DFT results

We ran r²SCAN on an In atom (with a share of the trapped electrons; neighbours O at 2.10, 2.13 and 2.24 Å; nearest metal In at 3.11 Å; 2.22 Å from the defect) at interstitial H (charge -1; as a hydroxyl; nearest metals In at 2.2 Å, Zn at 2.3 Å, Zn at 2.3 Å, Zn at 2.5 Å and Zn at 2.8 Å) in amorphous oxide of In and Zn in the atomic ratio 1:1 (remark: such values missed their lab check, which had only other elements; a learned potential made the glass; it may ionize in a larger cell; metals trap two of the electrons, and in HSE06 such forms are almost never as stable as charge +1) and found that its ¹¹⁵In nuclear quadrupole coupling constant (C_Q) is -265 MHz and its η (EFG) is 0.84.
When an In atom (bonded to 5 O; 3.94 Å from the defect) at interstitial H (charge +1; as a hydroxyl; nearest metals In at 2.5 Å, In at 2.6 Å, In at 2.6 Å, In at 2.7 Å and In at 3.2 Å) in a-InGaZnO (In:Ga:Zn = 10:1:1) is calculated with HSE06 on r²SCAN geometries (remark: such values missed their lab check, which had only other elements; a learned potential made the glass), the ¹¹⁵In nuclear quadrupole coupling constant (C_Q) is 162 MHz.
When an In atom (bonded to 5 O; 3.48 Å from the defect) at an O vacancy (charge +2; the missing O was bonded to 2 In and 1 Ga; nearest metals Ga at 2.2 Å, In at 2.3 Å, In at 2.4 Å, Zn at 3.0 Å and In at 3.0 Å) in a-InGaZnO (In:Ga:Zn = 4:1:1) is calculated with LAK on r²SCAN geometries (remark: such values missed their lab check, which had only other elements; a learned potential made the glass; includes a lasting rearrangement of the glass; the sign means little, as η is near 1), the ¹¹⁵In nuclear quadrupole coupling constant (C_Q) is -150 MHz.
When an In atom (with a share of the trapped electrons; neighbours O at 2.11, 2.14, 2.16 and 2.24 Å; nearest metal In at 2.75 Å; 4.32 Å from the defect) at interstitial H (charge -1; as a hydroxyl; nearest metals Ga at 2.5 Å, In at 2.7 Å, Ga at 2.9 Å, In at 2.9 Å and Ga at 3.1 Å) in amorphous In-Ga-Zn oxide (In:Ga:Zn = 2:3:1) is calculated with LAK on r²SCAN geometries (remark: such values missed their lab check, which had only other elements; a learned potential made the glass; metals trap two of the electrons, and in HSE06 such forms are almost never as stable as charge +1), the ¹¹⁵In nuclear quadrupole coupling constant (C_Q) is -133 MHz and the η (EFG) is 0.78.
We ran r²SCAN on an In atom (bonded to 6 O; 3.98 Å from the defect) at interstitial H (charge -1; as a hydroxyl; nearest metals In at 2.5 Å, In at 2.5 Å, Ga at 2.5 Å, Ga at 2.6 Å and In at 2.6 Å) in amorphous oxide of In and Ga in the atomic ratio 1:2 (remark: such values missed their lab check, which had only other elements; a learned potential made the glass; metals trap two of the electrons, and in HSE06 such forms are almost never as stable as charge +1) and found that its ¹¹⁵In nuclear quadrupole coupling constant (C_Q) is 278 MHz and its η (EFG) is 0.14.
When an In atom (bonded to 6 O; 3.67 Å from the defect) at an O vacancy (charge 0; the missing O was bonded to 1 In and 2 Zn; nearest metals Zn at 1.6 Å, Zn at 1.6 Å, In at 1.8 Å, In at 3.1 Å and In at 3.6 Å) in amorphous oxide of In and Zn in the atomic ratio 5:1 is calculated with HSE06 on r²SCAN geometries (remark: such values missed their lab check, which had only other elements; a learned potential made the glass), the ¹¹⁵In nuclear quadrupole coupling constant (C_Q) is -333 MHz.
When an In atom (bonded to 5 O at 2.09 to 2.25 Å) in amorphous oxide of In and Zn in the atomic ratio 2:1 (pristine structure from quench run 8) is calculated with r²SCAN (remark: such values missed their lab check, which had only other elements; a learned potential made the glass; the sign means little, as η is near 1), the ¹¹⁵In nuclear quadrupole coupling constant (C_Q) is -219 MHz and the η (EFG) is 0.96.
We ran r²SCAN on an In atom (bonded to 5 O; 3.64 Å from the defect) at interstitial H (charge -1; as a hydroxyl; nearest metals Ga at 2.4 Å, In at 2.5 Å, In at 2.6 Å, In at 2.6 Å and In at 2.9 Å) in amorphous oxide of In and Ga in the atomic ratio 2:1 (remark: such values missed their lab check, which had only other elements; a learned potential made the glass; it may ionize in a larger cell; metals trap two of the electrons, and in HSE06 such forms are almost never as stable as charge +1) and found that its ¹¹⁵In nuclear quadrupole coupling constant (C_Q) is 227 MHz and its η (EFG) is 0.58.
When an In atom (bonded to 6 O; 2.54 Å from the defect) at interstitial H (charge +1; as a hydroxyl; nearest metals Ga at 2.3 Å, Ga at 2.5 Å, In at 2.5 Å, Ga at 2.6 Å and Ga at 3.0 Å) in amorphous oxide of In and Ga in the atomic ratio 1:5 is calculated with r²SCAN (remark: such values missed their lab check, which had only other elements; a learned potential made the glass), the ¹¹⁵In nuclear quadrupole coupling constant (C_Q) is 72 MHz and the η (EFG) is 0.84.
We ran LAK on r²SCAN geometries on an In atom (bonded to 5 O; 2.57 Å from the defect) at interstitial H (charge -1; as a hydroxyl; nearest metals In at 2.6 Å, In at 2.6 Å, In at 3.0 Å, In at 3.0 Å and Ga at 3.2 Å) in amorphous In-Ga oxide (In:Ga = 3:1) (remark: such values missed their lab check, which had only other elements; a learned potential made the glass; it may ionize in a larger cell; metals trap two of the electrons, and in HSE06 such forms are almost never as stable as charge +1; includes a lasting rearrangement of the glass) and found that its ¹¹⁵In nuclear quadrupole coupling constant (C_Q) is -210 MHz.
When an In atom (bonded to 5 O at 2.06 to 2.30 Å) in amorphous oxide of In and Zn in the atomic ratio 1:2 (pristine structure from quench run 4) is calculated with HSE06 on r²SCAN geometries (remark: such values missed their lab check, which had only other elements; a learned potential made the glass), the ¹¹⁵In nuclear quadrupole coupling constant (C_Q) is 190 MHz.
We ran HSE06 on r²SCAN geometries on an In atom (bonded to 5 O at 2.03 to 2.29 Å) in a-InGaZnO (In:Ga:Zn = 3:2:1) (pristine structure from quench run 6) (remark: such values missed their lab check, which had only other elements; a learned potential made the glass) and found that its ¹¹⁵In nuclear quadrupole coupling constant (C_Q) is 187 MHz.
When an In atom (bonded to 5 O at 2.08 to 2.23 Å) in non-crystalline InGaZnO4 formed by cooling at 3 kelvin per picosecond (pristine structure from quench run 6) is calculated with r²SCAN (remark: such values missed their lab check, which had only other elements; a learned potential made the glass), the ¹¹⁵In nuclear quadrupole coupling constant (C_Q) is -248 MHz and the η (EFG) is 0.57.
We ran r²SCAN on an In atom (neighbours O at 2.13, 2.18, 2.20, 2.25 and 2.29 Å; H at 1.89 Å; nearest metal In at 3.21 Å; 1.89 Å from the defect) at an O vacancy holding one H (charge +1; as H on metal; the missing O was bonded to 4 In; nearest metals In at 2.3 Å, In at 2.4 Å, In at 2.5 Å, In at 2.6 Å and In at 3.5 Å) in amorphous In2O3 (remark: such values missed their lab check, which had only other elements; a learned potential made the glass) and found that its ¹¹⁵In nuclear quadrupole coupling constant (C_Q) is 164 MHz and its η (EFG) is 0.10.
We ran HSE06 on r²SCAN geometries on an In atom (with a share of the trapped electrons; neighbours O at 2.14, 2.15, 2.23 and 2.41 Å; nearest metal In at 2.85 Å; 4.0 Å from the defect) at interstitial H (charge -1; as a hydroxyl; nearest metals Zn at 2.3 Å, In at 2.5 Å, Zn at 2.5 Å, In at 2.7 Å and In at 3.0 Å) in a-InGaZnO (In:Ga:Zn = 3:1:1) (remark: such values missed their lab check, which had only other elements; a learned potential made the glass; metals trap two of the electrons, and in HSE06 such forms are almost never as stable as charge +1) and found that its ¹¹⁵In nuclear quadrupole coupling constant (C_Q) is -325 MHz and its η (EFG) is 0.46.
We ran r²SCAN on an In atom (bonded to 5 O at 2.05 to 2.26 Å) in a-InGaZnO (In:Ga:Zn = 2:1:3) (pristine structure from quench run 6) (remark: such values missed their lab check, which had only other elements; a learned potential made the glass) and found that its ¹¹⁵In nuclear quadrupole coupling constant (C_Q) is -370 MHz and its η (EFG) is 0.29.
When an In atom (bonded to 5 O; to 6 O without the defect; 3.35 Å from the defect) at an O vacancy holding two H (charge +2; as one H on metal and a hydroxyl; the missing O was bonded to 1 In and 3 Zn; nearest metals In at 1.9 Å, Zn at 2.2 Å, Zn at 2.2 Å, Zn at 2.3 Å and In at 3.3 Å) in amorphous oxide of In and Zn in the atomic ratio 1:3 is calculated with HSE06 on r²SCAN geometries (remark: such values missed their lab check, which had only other elements; a learned potential made the glass), the ¹¹⁵In nuclear quadrupole coupling constant (C_Q) is 124 MHz.
We ran HSE06 on r²SCAN geometries on an In atom (bonded to 6 O; to 5 O without the defect; 2.58 Å from the defect) at interstitial H (charge -1; as a hydroxyl; nearest metals Ga at 2.4 Å, Ga at 2.4 Å, Ga at 2.5 Å, In at 2.6 Å and Ga at 2.8 Å) in a-InGaZnO (In:Ga:Zn = 1:4:1) (remark: such values missed their lab check, which had only other elements; a learned potential made the glass; metals trap two of the electrons, and in HSE06 such forms are almost never as stable as charge +1; includes a lasting rearrangement of the glass) and found that its ¹¹⁵In nuclear quadrupole coupling constant (C_Q) is 192 MHz.
We ran HSE06 on r²SCAN geometries on an In atom (with a share of the trapped electrons; neighbours O at 2.05, 2.10 and 2.13 Å; nearest metal In at 2.75 Å; 1.56 Å from the defect) at an O vacancy with one H 2.5 Å away (charge -1; as H on metal; the missing O was bonded to 3 In; the metals nearest to the vacant site are In at 1.6 Å, In at 1.9 Å, In at 2.2 Å, Ga at 3.2 Å and In at 3.5 Å) in amorphous oxide of In and Ga in the atomic ratio 1:1 (remark: such values missed their lab check, which had only other elements; a learned potential made the glass; metals trap two of the electrons, and in HSE06 such forms are almost never as stable as charge +1) and found that its ¹¹⁵In nuclear quadrupole coupling constant (C_Q) is -273 MHz and its η (EFG) is 0.58.
We ran HSE06 on r²SCAN geometries on an In atom (bonded to 6 O; 2.22 Å from the defect) at an O vacancy holding one H (charge +1; as H on metal; the missing O was bonded to 3 In and 1 Zn; nearest metals In at 1.8 Å, Zn at 2.0 Å, In at 2.2 Å, Ga at 3.5 Å and Zn at 3.7 Å) in a-InGaZnO (In:Ga:Zn = 2:1:2) (remark: such values missed their lab check, which had only other elements; a learned potential made the glass; includes a lasting rearrangement of the glass) and found that its ¹¹⁵In nuclear quadrupole coupling constant (C_Q) is -159 MHz.
We ran HSE06 on r²SCAN geometries on an In atom (bonded to 5 O; 3.61 Å from the defect) at an O vacancy holding one H (charge -1; as H on metal; the missing O was bonded to 1 In, 1 Ga and 1 Zn; nearest metals Ga at 1.5 Å, In at 1.8 Å, Zn at 2.1 Å, In at 3.6 Å and In at 3.6 Å) in a-InGaZnO (In:Ga:Zn = 2:1:1) (remark: such values missed their lab check, which had only other elements; a learned potential made the glass; it may ionize in a larger cell; metals trap two of the electrons, and in HSE06 such forms are almost never as stable as charge +1) and found that its ¹¹⁵In nuclear quadrupole coupling constant (C_Q) is 322 MHz.